Calculated properties

formula; space group; system; method; remark; formation energy [eV]
MgIrPtZn intermetallic; F-43m; neutral point defect N_i, 32-atom cell, from the pure elements; DFT-PBEsol; -; 2.9
Hf5Sb3 (hafnium antimonide); Fmmm; neutral point defect H_i, 32-atom cell, Hf-rich; DFT-HSE06; doubtful: it includes the strain energy of another functional's geometry; -0.7
Sc4SbTe3; I4/mmm; neutral Te vacancy (site 1 of 2), 32-atom cell, from the pure elements; r²SCAN-L; doubtful: it includes the strain energy of another functional's geometry; 3.5
Ca2ScPt7P3; I-4m2; neutral Pt vacancy (site 2 of 4), 26-atom cell, from the pure elements; DFT-r2SCAN; -; 1.8